ordered La3Mg0.5Zn1.5 (P21/m)
functional: r2SCAN meta-GGA
unscreened plasma frequency: 1.73 eV
root mean square (RMS) electron velocity on the Fermi surface: 1.85 ×10⁵ m/s
resistivity–mean free path product (ρλ): 33.3 ×10⁻¹⁶ Ω m²
ω_p,min: 1.57 eV
Drude plasma energy (maximum over directions): 1.81 eV
resistivity–mean free path product along the best axis: 30.2 ×10⁻¹⁶ Ω m²

Zr2Ni3As3 (Pnma)
functional: r2SCAN meta-GGA
unscreened plasma frequency: 2.25 eV
root mean square (RMS) electron velocity on the Fermi surface: 2.43 ×10⁵ m/s
resistivity–mean free path product (ρλ): 25.5 ×10⁻¹⁶ Ω m²
ω_p,min: 2.10 eV
Drude plasma energy (maximum over directions): 2.49 eV
resistivity–mean free path product along the best axis: 21.1 ×10⁻¹⁶ Ω m²

LaMn2AsN2 (P21/m)
functional: r2SCAN meta-GGA
unscreened plasma frequency: 1.08 eV
root mean square (RMS) electron velocity on the Fermi surface: 2.09 ×10⁵ m/s
resistivity–mean free path product (ρλ): 108 ×10⁻¹⁶ Ω m²
ω_p,min: 0.27 eV
Drude plasma energy (maximum over directions): 1.81 eV
resistivity–mean free path product along the best axis: 41.7 ×10⁻¹⁶ Ω m²

ruthenium iridium oxide (RuIrO4) (Cmmm)
functional: r2SCAN meta-GGA
unscreened plasma frequency: 2.47 eV
root mean square (RMS) electron velocity on the Fermi surface: 2.68 ×10⁵ m/s
resistivity–mean free path product (ρλ): 23.7 ×10⁻¹⁶ Ω m²
ω_p,min: 1.95 eV
Drude plasma energy (maximum over directions): 3.20 eV
resistivity–mean free path product along the best axis: 16.7 ×10⁻¹⁶ Ω m²

intermetallic Hf4TaZn3 (P4/mmm)
functional: r2SCAN meta-GGA
unscreened plasma frequency: 3.27 eV
root mean square (RMS) electron velocity on the Fermi surface: 3.39 ×10⁵ m/s
resistivity–mean free path product (ρλ): 17.3 ×10⁻¹⁶ Ω m²
ω_p,min: 1.24 eV
Drude plasma energy (maximum over directions): 3.91 eV
resistivity–mean free path product along the best axis: 12.3 ×10⁻¹⁶ Ω m²

intermetallic ZnIn2 (I4/mcm)
functional: r2SCAN meta-GGA
unscreened plasma frequency: 8.85 eV
root mean square (RMS) electron velocity on the Fermi surface: 13.0 ×10⁵ m/s
resistivity–mean free path product (ρλ): 8.70 ×10⁻¹⁶ Ω m²
ω_p,min: 8.80 eV
Drude plasma energy (maximum over directions): 8.94 eV
resistivity–mean free path product along the best axis: 8.63 ×10⁻¹⁶ Ω m²

Ti6NbCo5 (Immm)
functional: r2SCAN meta-GGA
unscreened plasma frequency: 2.89 eV
root mean square (RMS) electron velocity on the Fermi surface: 3.04 ×10⁵ m/s
resistivity–mean free path product (ρλ): 19.2 ×10⁻¹⁶ Ω m²
ω_p,min: 2.63 eV
Drude plasma energy (maximum over directions): 3.04 eV
resistivity–mean free path product along the best axis: 17.7 ×10⁻¹⁶ Ω m²

CaRhSn (P4/nmm)
functional: r2SCAN meta-GGA
unscreened plasma frequency: 3.59 eV
root mean square (RMS) electron velocity on the Fermi surface: 4.48 ×10⁵ m/s
resistivity–mean free path product (ρλ): 17.9 ×10⁻¹⁶ Ω m²
ω_p,min: 3.25 eV
Drude plasma energy (maximum over directions): 3.76 eV
resistivity–mean free path product along the best axis: 16.1 ×10⁻¹⁶ Ω m²

intermetallic Ta3FeRu2 (Cmmm)
functional: r2SCAN meta-GGA
unscreened plasma frequency: 4.22 eV
root mean square (RMS) electron velocity on the Fermi surface: 4.76 ×10⁵ m/s
resistivity–mean free path product (ρλ): 14.2 ×10⁻¹⁶ Ω m²
ω_p,min: 3.20 eV
Drude plasma energy (maximum over directions): 4.72 eV
resistivity–mean free path product along the best axis: 11.7 ×10⁻¹⁶ Ω m²

Sr2NiPd3Sb4 (P-4m2)
functional: r2SCAN meta-GGA
unscreened plasma frequency: 3.78 eV
root mean square (RMS) electron velocity on the Fermi surface: 5.02 ×10⁵ m/s
resistivity–mean free path product (ρλ): 19.0 ×10⁻¹⁶ Ω m²
ω_p,min: 2.12 eV
Drude plasma energy (maximum over directions): 4.38 eV
resistivity–mean free path product along the best axis: 14.6 ×10⁻¹⁶ Ω m²

intermetallic Mg6IrAg3 (P21/m)
functional: r2SCAN meta-GGA
unscreened plasma frequency: 5.03 eV
root mean square (RMS) electron velocity on the Fermi surface: 7.37 ×10⁵ m/s
resistivity–mean free path product (ρλ): 15.3 ×10⁻¹⁶ Ω m²
ω_p,min: 4.47 eV
Drude plasma energy (maximum over directions): 5.75 eV
resistivity–mean free path product along the best axis: 12.0 ×10⁻¹⁶ Ω m²

intermetallic ScAuZn4 (P6/mmm)
functional: r2SCAN meta-GGA
unscreened plasma frequency: 4.82 eV
root mean square (RMS) electron velocity on the Fermi surface: 7.77 ×10⁵ m/s
resistivity–mean free path product (ρλ): 18.4 ×10⁻¹⁶ Ω m²
ω_p,min: 4.38 eV
Drude plasma energy (maximum over directions): 5.59 eV
resistivity–mean free path product along the best axis: 14.7 ×10⁻¹⁶ Ω m²